Calculated properties

HSE06 gives LaAuSb [P6₃/mmc] a calculated HOMO-LUMO gap of 0.000 eV.
HSE06 predicts that an In substitutional on Pd (In_Pd) in ZrPdSi [Pnma] (1 out of 8) has a calculated HOMO-LUMO gap of 0.000 eV.
HSE06 predicts that In5P2Sb3 [Cm] has a calculated HOMO-LUMO gap of 0.028 eV.
HSE06 gives a Ge substitutional on P (Ge_P) in LaCrP₂O₈ [P3̄] (1 out of 6) a calculated HOMO-LUMO gap of 2.056 eV, a net μ_spin per cell of 8 μB and a maximum local spin moment of 2.568 μB.